DFT results

r²SCAN+rVV10 predicts that Fe substituting for Ca in scheelite-type CaMoO4 in I41/a (1 in 4) has a substitutional energy of 5.93 eV.
BLYP gives TiZrGeSi3 in #20 a density of states within about 0.4 eV of the Fermi energy of 0.401 states/eV per atom.
r²SCAN+SOC predicts that the CaCsSbBr6 (11-20) surface in #149 (11.0-Å-thick slab) (remark: doubtful: it includes the strain energy of another functional's geometry) has an E_surf of 0.18 J/m2.
r²SCAN predicts that Mo3CrC2N2 in #156 has a cell parameter a of 2.833 Å, a c of 11.13 Å, a calculated density of 8.414 g/cm^3, an average distance from each atom to its closest neighbor of 2.121 Å and a shortest interatomic contact of 2.046 Å.
r²SCAN gives Ni substituting for Mo in Mo2GaC MAX phase in P63/mmc (1 in 16) a substitutional energy of 0.41 eV.
r²SCAN gives As(O) (1-fold site) in a sheet of W2ZrO8 (1/24 substitution) a cell spin magnetic moment of 1 Bohr magnetons and a maximum site-projected spin moment of 0.389 Bohr magnetons.
LDA predicts that PdSrSb in #109 (remark: doubtful: it includes the strain energy of another functional's geometry) has a ΔEf of -0.91 eV atom⁻¹.
HSE12s predicts that the Bi2Te2Se (010) surface in #11 (8.7-Å-thick slab) (remark: doubtful: the cells may differ in a second way, such as a distortion that only some of them made, so their differences needn't come from the stated change) has an electron affinity of 4.70 eV.
r²SCAN+D3(BJ) predicts that a neutral S vacancy (site 1 of 5) in Hf4TiS10 in P-3m1 (45-atom cell) has a mean radial shift ⟨Δr⟩ of the defect's first neighbours (negative if inward) of 0.295 Å and a maximum host-atom displacement of 0.319 Å.
r²SCAN gives As(S) (next to 2 Mo and 1 W) in a sheet of MoWS2Se2 (1/12 substitution) a calculated largest eigenvalue gap in the neighborhood of the Fermi level of 1.558 eV and a calculated HOMO-LUMO gap of 0.000 eV.
GGA-PBEsol predicts that Zr3O in #182 has a density of states within about 0.4 eV of the Fermi energy of 0.699 states/eV per atom.
HSE12s gives Te(Se) in ordered PdSe0.5S1.5 in #4 (1/4 substitution) a density of states within about 0.4 eV of the Fermi energy of 0.014 states/eV per atom.
HSE predicts that the (100) surface of NiBi in Cmcm (3.7 Å film) has a calculated band-gap energy of 0.00 eV. As measured, bulk NiBi (B8_1, P63/mmc) has a band gap of 0 eV (a metal, no gap).
r²SCAN predicts that Sc(Sr) (13-fold site) in ordered Ba2.5Sr2.5Mg in #12 (1/15 substitution) has a cell parameter a of 18.38 Å, a b-axis lattice constant of 6.229 Å, a c of 12.46 Å, an average distance from the dopant site to its 13 nearest neighbors of 4.082 Å and a change in cell volume per atom of -2.604 %.
HSE predicts that Cu3Au-type Ni3Pt has a density of states within about 0.4 eV of the Fermi energy of 0.487 states/eV per atom, a DOS spin polarization near EF of -49.86 % and a maximum site-projected spin moment of 0.968 Bohr magnetons.
r²SCAN gives Ge substituting for As in VMn2As in Fm-3m (1 in 8) a density of states within about 0.4 eV of the Fermi energy of 0.436 states/eV per atom.